DFT results

DFT (r2SCAN) predicts that Pr1 Sb1 Te1 [P4/nmm] has a mass per unit volume of 7.04 g/cm3, an E_compound − E_competing phases of -86 meV atom⁻¹ and a density of states at the Fermi energy of 0.23 per eV per atom.

r2SCAN+rVV10 gives Cu2HgSiTe3S [Cm] a mass per unit volume of 6.33 g/cm3, an E_compound − E_competing phases of 47 meV atom⁻¹ and an E_coh per atom of 3.23 eV per atom.